Compound & Symmetry & Method & Result \\
\hline
BaAc2BeO5 & I4/mcm & DFT-PBEsol & net magnetic moment 0.00 μB per atom \\
Hf$_2$H & P3m1 & rev-vdW-DF2 & density 12.63 g/cm³; states at Fermi level 0.95 per eV per atom \\
K$_2$BaTe$_3$ & Cmcm & a learned potential, on a structure that the potential relaxed and DFT didn't & volume by a learned potential, on a structure that it relaxed and DFT didn't 40.39 Å³ per atom; formation energy by a learned potential, on a structure that it relaxed and DFT didn't -1.273 eV per atom; energy above rivals by a learned potential, on a structure that it relaxed and DFT didn't 78 meV per atom \\
calcium silicofluoride & R$\bar{3}$ & DFT (r2SCAN) & volume 13.5 Å³ per atom \\